{"compound": "NaLaHf₂O₆", "space_group": "Amm2", "system": "at 2 GPa", "method": "PBE", "remark": "doubtful", "m_e* [mₑ]": 0.92}
{"compound": "Cd₄Te₃Se", "space_group": "P-43m", "method": "PBE", "volume per atom [Å³ per atom]": 34.6}
{"compound": "Y₃InGaN₅", "space_group": "R3m", "method": "PBE", "orientationally averaged effective hole mass (harmonic average) [mₑ]": 0.655}
{"compound": "Ti5C2N3", "space_group": "I4/mmm", "system": "-1% biaxial strain in the (110) plane", "method": "PBEsol", "strain component in the direction normal to (110) [%]": 0.413}
{"compound": "Li₃Ga", "space_group": "Fm-3m", "system": "uniaxially strained by -0.5% along [111]", "method": "MACE-MPA-0 (machine-learned potential)", "volume per atom [Å³ per atom]": 16.2}
{"compound": "Cs₂InTiH₆", "space_group": "Fm-3m", "method": "PBEsol", "DOS within ~0.2 eV of E_F [states/eV per atom]": 0.638, "DOS spin polarization near E_F [%]": 99.99, "maximum spin magnetic moment on a single atom [μB]": 0.754}
{"compound": "MoReTe₄", "space_group": "P-6m2", "method": "PBE+D3(BJ)", "volume per atom [Å³ per atom]": 24.2}
{"compound": "elemental gallium", "space_group": "I-43d", "system": "(111) in-plane biaxial strain of +0.5%", "method": "PBE", "DOS within ~0.2 eV of E_F [states/eV per atom]": 0.422, "E(ε) − E(0) [meV/atom]": -0.165, "average in-plane stress (σ_xx + σ_yy)/2 (tensile > 0) [GPa]": -0.155}